First-principles data

Nb2C (P-3m1), point defect V_Nb (q = 0), 27-atom supercell, C-rich conditions by PET-OMat-S (machine-learned potential) -> defect formation enthalpy ΔHf 3.41 eV
C16 Zr2Ni (I4/mcm), neutral Zr-on-Ni antisite, 24-atom cell by DFT-PBE -> average nearest-neighbor outward relaxation at the defect site 0.121 Å, greatest distance moved by any host atom 0.134 Å
BaH2 (Pnma), (010) surface, 8.2 Å film by PET-MAD-S 1.6 (machine-learned potential) -> surface energy per unit area 0.52 J/m^2
Hf2V2CN3 (C2/m) by DFT-r2SCAN (remark: doubtful: it includes the strain energy of another functional's geometry) -> enthalpy of formation -1.30 eV per atom
luzonite-type InGa3As4, point defect Cd_Ga, 1-in-12 replacement by AM05 (remark: doubtful: it includes the strain energy of another functional's geometry) -> substitution energy E_sub 0.96 eV
(11-20) RuNiSi4 surface (R-3m), 3.9-Å-thick slab by DFT-PBEsol -> mean NN distance 2.325 Å, distance between the top and bottom atomic planes of the slab 2.142 Å, min. internuclear distance 2.319 Å
HfNbC2 (R-3m), point defect Zr_Nb, 1-in-7 replacement by DFT-PBEsol -> substitution energy E_sub -0.51 eV
HfPtSSe3 (Cm), 2D sheet, number of layers: 4 by DFT-PBEsol (remark: doubtful: the gap is so narrow that the bands may be inverted) -> CBM effective mass 0.44 m0
BaI2 (P-62m), point defect Te_I (11-fold site), with 8.33% tellurium by DFT-PBEsol -> calculated widest band gap in the vicinity of the Fermi level 1.925 eV, calculated occupied-unoccupied gap 0.407 eV
SnSb2Se2Te2 (R-3m), Ga substituting for Sn, 1 in 4 by DFT-r2SCAN -> density of electronic states g(E) within roughly 0.4 eV on either side of the Fermi level 0.452 states/eV per atom
HfTiSi2 (P21/m), point defect Sb_Si (next to 4 Hf, 2 Si and 3 Ti), 1-in-16 replacement by DFT-PBEsol (remark: doubtful: the average over energy may be far from the value at the Fermi level itself, and can even change the other way) -> density of electronic states g(E) within roughly 0.4 eV on either side of the Fermi level 0.383 states/eV per atom
SnSi5C6 (P3m1), point defect V_Si (q = 0) (site 5 of 5), 36-atom host supercell by DFT-PBEsol (remark: doubtful: the moment doesn't fit the electron count, so bands are partly filled on this k-mesh) -> net spin magnetisation per cell 1.083 Bohr magnetons, max. atomic spin moment ms 0.243 Bohr magnetons